Calculated properties

Task: estimate the r2SCAN + SOC result for C6H5IN2O2 [P-1, No. 2].
Answer: valence spin splitting 0.00 meV, valence spin splitting coefficient α 0.00 eV Å, conduction spin splitting 0.00 meV and conduction spin splitting coefficient α 0.00 eV Å

Q: What does r2SCAN + SOC give for ZrInAgTe3 [P21/m, No. 11]?
A: The valence spin splitting is 0.00 meV, the valence spin splitting coefficient α is 0.00 eV Å, the conduction spin splitting is 0.00 meV and the conduction spin splitting coefficient α is 0.00 eV Å.

Task: estimate the r2SCAN + SOC result for Tl2SrCaBr6 [R3].
Answer: valence spin splitting 120 meV, conduction spin splitting 160 meV and conduction spin splitting coefficient α 0.65 eV Å

Q: What does r2SCAN + SOC give for C11H14AuCl4NOS [P-1]?
A: The valence spin splitting is 0.00 meV, the valence spin splitting coefficient α is 0.00 eV Å, the conduction spin splitting is 0.00 meV and the conduction spin splitting coefficient α is 0.00 eV Å.

Q: What does r2SCAN + SOC give for Ga2PbBr8 [C2/m, No. 12]?
A: The valence spin splitting is 0.00 meV, the valence spin splitting coefficient α is 0.00 eV Å, the conduction spin splitting is 0.00 meV and the conduction spin splitting coefficient α is 0.00 eV Å.

Task: estimate the r2SCAN + SOC result for C5H6O7U [P21, No. 4].
Answer: valence spin splitting 5 meV and conduction spin splitting 4 meV

Task: estimate the r2SCAN + SOC result for In4Ba5Te4Se7 [Imm2, No. 44].
Answer: valence spin splitting 0.00 meV, valence spin splitting coefficient α 0.08 eV Å, conduction spin splitting 0.00 meV and conduction spin splitting coefficient α 0.18 eV Å

Task: estimate the r2SCAN + SOC result for LiRbBr2 [Cmcm, No. 63].
Answer: valence spin splitting 0.00 meV, valence spin splitting coefficient α 0.00 eV Å, conduction spin splitting 0.00 meV and conduction spin splitting coefficient α 0.00 eV Å